Computed values

## Pca2_1 Hf₀.₅Zr₀.₅O₂:Al with 6.25% Al on the cation sublattice and 1.56% compensating plus 3.12% uncompensated V_O on the O sublattice, stress-free, one quasi-random Hf15Zr15Al2O61 cell, single domain, axis 1 the long one and 3 along the polarization as counted from fluorite
r²SCAN results
remark: not checked against measurements
elastic stiffness C11: 320 GPa
elastic stiffness C22: 374 GPa
elastic stiffness C33: 362 GPa
elastic stiffness C23: 123 GPa
elastic stiffness C13: 90 GPa
elastic stiffness C12: 124 GPa

## oxygen vacancy near the a-Al₂O₃/a-InGa₃Zn₂O₈ interface, 6.3 Å into the amorphous InGa3Zn2O8 from interface 1, at a site bonded to 1 Ga + 2 In + 1 Zn, Fermi level at the VBM of amorphous InGa3Zn2O8, against O2 molecules
HISS results
remark: one site in one model; a lower structure may be missing; not checked against measurements
formation energy, charge state +2: -3.73 eV

## the gas-phase ligand exchange YCl3 + Si2H6 → YHCl2 + SiH3SiH2Cl
ωB97X-D3(BJ) results
Y-H distance (new bond, first product): 1.97 Å
Mayer bond order of the new Y-H bond in the first product: 0.95
first product's Hirshfeld charge on yttrium: 0.86 e
r(Si–Cl) for the bond formed in the second product: 2.06 Å
Mayer bond index for the Si-Cl bond formed in the second product: 1.11
Hirshfeld (stockholder) charge on the reaction-centre Si of the second product: 0.25 e

## rearranged clean β-Ga₂O₃(010) + 0.7 adsorbed HCl per nm², 1.37 nm² cell
r2SCAN+rVV10 results
remark: a rebuilt layer, which a real surface needn't reach; from a provisional projection
initial mean ICOHP of intact Ga–O backbonds, surface Ga later bonded to 1 added Cl: -5.03 eV
⟨ICOHP⟩ of intact Ga–O backbonds, after modification, surface Ga with 1 added Cl: -5.05 eV